Simulation summary

- α-cristobalite SiO2(101) with 4.9 single silanols per nm², band of the Si-O stretch of OH bonded to Si (mixed with the bend of OH bonded to Si; motion of the slab's own bonds; one mode per cell) at the reacting site after the step O-HfCl3* + H → O-HfCl2* + HCl (earlier: HfCl4 binds at O-H and loses Cl as HCl), 1.6 nm² cell: r2SCAN+rVV10 (remark: not checked against measurements; the product may have lower forms; less sure, as it couples to atoms that were held) IR intensity per cell from the dynamic dipole normal to the surface 45 km/mol